Computed values

r2SCAN+rVV10 gives a surface Si atom (bonded to 4 O, and to O of the adsorbate; 1.0 Å below the adsorbate-free surface's top heavy atom) beside intact adsorbed H2O on dried non-crystalline SiO$_2$ with strained, surface-exposed Si and free OH at an areal density of 1.4 nm⁻² (adsorption density 0.69 nm⁻²) (remark: one small patch, and a learned potential made the glass; the surface is metastable, as it has a lower form; at best metastable, as a reacted form is lower) a length of the shortest silicon–oxygen bond of 1.67 Å, a maximum Si–O bond length of 1.79 Å and a d(Si–O_ads) of 1.81 Å.